First-principles data

| crystal | case | method | remark | harmonic wavenumber [cm-1] |
|---|---|---|---|---|
| Q³ α-cristobalite SiO₂(101) surface (4.9 SiOH nm⁻²) | band of the rock of CH3 bonded to C (mixed with the rock of CH2 bonded to C and N; N-C stretch of CH2 bonded to C and N; the highest in wavenumber of 7 such; one mode per cell) at the reacting site after the step O-H* + Hf(NEt2)4 → O-Hf(NEt2)3* + HNEt2, cell area 1.6 nm² | PBEsol | such values missed their lab check in r2SCAN+rVV10; the product may have lower forms | 1180 |